Computed values

| formula | space group | system | theory | remark | result |
|---|---|---|---|---|---|
| Al₄NAs₃ | Amm2, No. 38 | +1% biaxial strain parallel to (001) | DFT (r2SCAN) | doubtful: the average over energy may be far from the value at the Fermi level itself, and can even change the other way | N(E) within ~0.2 eV of EF 0.078 states/eV per atom |
| NiPtMn₄ | Cmmm, No. 65 | - | DFT (LDA) | doubtful: the run may have ended in a false, metastable or unconverged electronic or spin state | N(E) within ~0.2 eV of EF 1.632 states/eV per atom; spin polarization P close to the Fermi level 1.00 %; highest spin moment of any atom 0.330 μB |
| Heusler SnPd₂Y | - | at 2.5 GPa | DFT-PBEsol | - | lowest q = 0 optical phonon frequency ν_opt (minus sign if imaginary) 72.77 cm⁻¹; 300 K electron mean free path 2.353 nm |
| H | Pa3̄, No. 205 | at 2 GPa | HSE06+D3 | doubtful: two programs disagree under rVV10 | average volume per atom 7.4 A^3/atom |
| Sc₃P₂Se | Immm, No. 71 | - | hybrid DFT (HSE06) | - | formation energy from the elements -1.81 eV per atom |
| RhTa₅ | P4/mmm, No. 123 | - | DFT-PBEsol | - | B0 225 GPa |
| ordered TaMo₀.₅W₀.₅C | P3m1, No. 156 | - | MACE-MPA-0 (machine-learned potential) | - | formation energy from the elements -0.32 eV per atom |
| chalcopyrite BeGeAs₂ | - | - | GW (G₀W₀@r2SCAN) | - | computed minimum direct energy gap 1.758 eV |
| PdPt₆Ti | P4/mmm, No. 123 | - | hybrid DFT (HSE06) | - | lowest q = 0 optical phonon frequency ν_opt (minus sign if imaginary) 87.14 cm⁻¹ |
| AgAl3 | C2/c | on the lattice of CuAl3 | DFT-PBEsol | - | resistivity ρ at 300 K 5.9 micro-ohm cm |
| Mg3Ti4Al | P4/mmm | - | DFT-PBEsol | - | B0 83 GPa |
| SnHf₂As₃ | P4̄m2, No. 115 | fixed Hf₂GeAs₃ cell | BEEF-vdW | - | computed band-gap energy 0.00 eV |
| LuSc3GaN5 | R3m | - | PET-OMat-S (machine-learned potential) | - | average volume per atom 11.6 A^3/atom |
| WTi₂ | I4/mmm, No. 139 | -3% biaxial strain parallel to (001) | hybrid DFT (HSE06) | without LO-TO splitting | highest phonon wavenumber at q = 0 (without LO–TO splitting) 277 cm⁻¹ |
| B4PAs2Sb | R3m | +1% biaxial strain in the (11-20) plane | DFT (r2SCAN) | without LO-TO splitting | highest phonon wavenumber at q = 0 (without LO–TO splitting) 762 cm⁻¹ |
| Ga₂SeTe₂ | Imm2, No. 44 | at 8 GPa | DFT (r2SCAN) | - | lattice parameter a 3.956 Å; cell length b 11.75 Å; c-axis lattice parameter 5.434 Å; ρ 6.229 g/cm3; ⟨dNN⟩ 2.417 Å; shortest Te nearest-neighbour distance 2.568 Å |
| ordered Cd₀.₆Zn₀.₄Se₀.₄Te₀.₆ | R3m, No. 160 | +1.5% biaxial strain parallel to (0001) | r2SCAN+D3(BJ) | - | energy relative to the unstrained structure 3.663 meV/atom; direction-averaged in-plane stress σip (positive for tension) 1.307 GPa |
| ordered MgGe₀.₅Si₀.₅As₂ | I4̄, No. 82 | - | SevenNet-l3i5 (machine-learned potential) | - | lowest q = 0 optical phonon frequency ν_opt (minus sign if imaginary) 66.39 cm⁻¹ |
| CrCoN₂ | P6₃mc, No. 186 | - | DFT-PBEsol | without LO-TO splitting | highest phonon wavenumber at q = 0 (without LO–TO splitting) 852 cm⁻¹ |
| Pt4Al7Sn | P-43m | - | DFT (r2SCAN) | - | ρ 8.486 g/cm3; ⟨dNN⟩ 2.563 Å; lattice parameter a 5.971 Å; average nearest-neighbor distance around Sn (CN = 4) 2.655 Å; average nearest-neighbor distance around Al (CN = 4) 2.576 Å |
| Al₂InNP₂ | Imm2, No. 44 | - | r2SCAN+rVV10 | doubtful | directionally averaged hole effective mass (harmonic mean) 0.327 m0 |
| Mg₆TeS₅ | Pm, No. 6 | - | PBEsol+D3 | - | computed band-gap energy 1.76 eV |
| Mg₅HgS₃Se₃ | P3m1, No. 156 | - | DFT-PBEsol | - | computed band-gap energy 1.24 eV |
| ZnAgZr | P6̄m2, No. 187 | - | DFT (r2SCAN) | - | average volume per atom 17.7 A^3/atom |
| ordered ZnS₀.₇₅Se₀.₂₅ | R3m, No. 160 | - | DFT (r2SCAN) | - | average volume per atom 20.3 A^3/atom |
| Fe₆Mo₂CrSi₃ | Immm, No. 71 | - | OFR2 | - | net magnetic moment μ 0.47 μB per atom |
| In4AlAs4Sb | R3m | - | DFT (r2SCAN) | - | lowest q = 0 optical phonon frequency ν_opt (minus sign if imaginary) 32.30 cm⁻¹ |
| AgCu₃Cs₄Po₄ | I4̄2m, No. 121 | - | PBEsol0 | - | computed band-gap energy 1.51 eV |
| Re₂VNb | Fm3̄m, No. 225 | - | hybrid DFT (HSE06) | - | formation energy from the elements -0.43 eV per atom |
| ordered NaMgSb₀.₅As₀.₅ | P4mm, No. 99 | (1+1) SL | BEEF-vdW | - | directionally averaged hole effective mass (harmonic mean) 0.454 m0; maximum zone-centre phonon frequency ω_max of the modelled cell 284.1 cm⁻¹ |
| SrBa₂As₂ | P3̄m1, No. 164 | - | DFT-PBEsol | - | lowest q = 0 optical phonon frequency ν_opt (minus sign if imaginary) 70.01 cm⁻¹ |
| CuGePTe | R3m, No. 160 | - | DFT (LDA) | - | average volume per atom 22.4 A^3/atom |